Calculated properties

crystal	case	method	remark	ionization energy without geometry relaxation [eV]	IE_ad [eV]	vertical electron affinity EA_v [eV]	AEA [eV]	VDE of the anion [eV]
gaseous GeCl3(OMe)	name: trichloro(methoxy)germane	CCSD(T)//ωB97X-D3(BJ)	not checked against measurements	11.30	10.47	0.09	1.46	3.23